First-principles data

Formula & Symmetry & System & Method & Remark & Result \\
\hline
TiPdSi2 & Pmc21 & -2% biaxial strain in the (010) plane & PET-MAD-S 1.6 (machine-learned potential) & - & energy relative to the unstrained cell 5.205 meV/atom; mean in-plane stress, positive in tension -3.082 GPa \\
In2B3N3As2 & R3m & at 4.5 GPa & rVV10 & doubtful & density of states within about 0.2 eV of the Fermi level 0.174 states/eV per atom \\
monoclinic ordered Na0.25Rb0.75H & #5 & - & revPBE+D3 & doubtful & hole mass (harmonic mean over directions) 1.916 m_e \\
Y2GeSiO7 & Cm & +3% uniaxial strain along [001] & HSE06@PBE & - & calculated smallest direct gap 6.313 eV \\
PbZn3Se2Te2 & R3m & - & PET-OMat-S (machine-learned potential) & - & volume 31.9 Å³/atom \\
Cd4S2TeSe & Amm2 & - & DFT-LDA & doubtful: it includes the strain energy of another functional's geometry & energy of formation -0.51 eV/atom \\
tetragonal Fe2Ni2N & #123 & - & GGA-PBE & - & energy of formation 0.00 eV/atom \\
monoclinic Si8C7Ge & #6 & +2.25% strain along [001], no Poisson relaxation & r²SCAN & - & density of states within about 0.4 eV of the Fermi level 0.078 states/eV per atom \\